Simulation summary

Compound; Case; Functional; Wiberg bond order from Sc to the ligand's carbonyl O; Wiberg bond order from Sc to hydroxide; Lowest Wiberg bond order from Sc to water; Highest Wiberg bond order from Sc to water
Sc(C5H7O2)(OH)(H2O)3⁺ (aq); "octahedral, singlet, ligand bound by 2 carbonyl O; ligand, in any protonation state: acetylacetonate"; ωB97M-V/SMD//B3LYP-D4 with no outer waters; 0.47; 0.86; 0.28; 0.32